First-principles data

With vdW-DF, we obtain for AlGa₃In₂Zn₂ (Immm) an E_form of 0.10 eV per atom.

With PET-OMat-S (machine-learned potential), we obtain for GeLa₆S₂Te₃ (C2/m) (-1.2% uniaxial strain along [010]) an energy difference ΔE with respect to the unstrained lattice of 0.780 meV atom⁻¹ and an axial stress under uniaxial loading (tensile positive) of -0.668 GPa.

Calculations on GaGdRh (P-62m) with DFT-r2SCAN yield an E_form of -0.87 eV per atom.

Calculations on Cu₈V (I4/mmm) (+3% uniaxial strain along [001]) with PBEsol+DMFT (remark: not the ground state) yield a maximum long-time d-shell magnetic moment in the paramagnetic phase of 2.671 μB and a maximum short-time (τ = 0) d-shell moment of 3.043 μB.

With DFT-r2SCAN, we obtain for Cu₂TiZn (P4/mmm) (remark: without LO-TO splitting) a highest phonon wavenumber at q = 0 (without LO–TO splitting) of 254 cm⁻¹.

With SevenNet-l3i5 (machine-learned potential), we obtain for Ge₂Si₃Sn₂ (R3m) (-1.6% biaxial strain in the (0001) plane) an energy difference ΔE with respect to the unstrained lattice of 4.863 meV atom⁻¹ and a ⟨σ∥⟩ (tension positive) of -1.963 GPa.

With PBEsol+SOC, we obtain for BaFeLaO₆Ta (I-4) a magnetization M of 0.40 μB/atom.

Calculations on AlCaNO (Pca2₁) with DFT-r2SCAN yield an effective mass of electrons of 0.39 m0.